First-principles data

| Crystal | Space group | System | Functional | Remark | Result |
|---|---|---|---|---|---|
| FeSi2 | Fm-3m | +1% biaxial strain in the (111) plane, other dimensions held | HSEsol | - | electronic DOS in a window of about ±0.2 eV centered on the Fermi energy 0.680 states/eV per atom; ⟨v_F⟩ 5.344 10⁵ m/s; energy difference ΔE with respect to the unstrained lattice 3.158 meV per atom; mean in-plane normal stress in the tension-positive convention 4.037 GPa |
| hcp gold | - | - | hybrid DFT (HSE06) | - | electronic DOS in a window of about ±0.2 eV centered on the Fermi energy 0.262 states/eV per atom; ⟨v_F⟩ 14.27 10⁵ m/s |
| Pd5Li | Cmmm | - | DFT (r2SCAN) | - | electronic DOS in a window of about ±0.2 eV centered on the Fermi energy 1.093 states/eV per atom |
| CoAl3 intermetallic | No. 63 | - | DFT (LDA) | - | electronic DOS in a window of about ±0.2 eV centered on the Fermi energy 0.437 states/eV per atom |
| Pt3Rh intermetallic | No. 221 | under an applied pressure of 4 GPa | WC | - | electronic DOS in a window of about ±0.2 eV centered on the Fermi energy 1.798 states/eV per atom; ⟨v_F⟩ 3.191 10⁵ m/s |
| MnFePtAl intermetallic | No. 216 | - | hybrid DFT (HSE06) | doubtful: the run may have ended in a false, metastable or unconverged electronic or spin state | electronic DOS in a window of about ±0.2 eV centered on the Fermi energy 1.019 states/eV per atom; degree of spin polarisation around E_F -74.62 %; largest atomic spin magnetic moment 4.080 μ_B |
| InBP2 | No. 160 | under uniaxial strain of +2.4% in the [1-100] direction, other dimensions fixed | DFT (PBEsol) | - | electronic DOS in a window of about ±0.2 eV centered on the Fermi energy 0.075 states/eV per atom; energy difference ΔE with respect to the unstrained lattice 3.497 meV per atom; uniaxial stress σ (positive in tension) 2.667 GPa |
| Pd2Cu3In3 | P-62m | on the lattice of Pd2Au3In3 | DFT (r2SCAN) | - | electronic DOS in a window of about ±0.2 eV centered on the Fermi energy 0.220 states/eV per atom |
| Hf2PS2 | No. 166 | - | optB88-vdW | - | electronic DOS in a window of about ±0.2 eV centered on the Fermi energy 0.324 states/eV per atom |
| CoCuAl4 intermetallic | No. 166 | cell parameters taken from PtCuAl4 | DFT (PBEsol) | - | electronic DOS in a window of about ±0.2 eV centered on the Fermi energy 0.506 states/eV per atom; direction-averaged ω_p 6.038 eV; basal-plane Drude plasma energy ħω_p 6.374 eV; ħω_p,c 5.302 eV; (ρλ)_avg over directions 9.774 10⁻¹⁶ Ω m²; ab-plane ρ × λ 8.997 10⁻¹⁶ Ω m² |
| ordered MoAs0.4P0.6 | No. 187 | cell parameters taken from Ta5As2P3 | DFT (LDA) | - | electronic DOS in a window of about ±0.2 eV centered on the Fermi energy 0.497 states/eV per atom |
| CaAgCuSi2 | I-4m2 | at 3 GPa | DFT (LDA) | - | electronic DOS in a window of about ±0.2 eV centered on the Fermi energy 0.263 states/eV per atom |